Computed values

Q: What does r2SCAN give for Ru-site Co in CrRuIr$_6$ (space group P4/mmm) (1 out of 4) (remark: doubtful)?
A: The M$_{tot}$ per cell is 9.452 μ_B.

Task: estimate the WC result for F-site O (1-fold site) in CsSbF$_4$ (space group C2) (1 out of 16).
Answer: M$_{tot}$ per cell 1 μ_B and largest single-site spin moment (m$_{max}$) 0.371 μ_B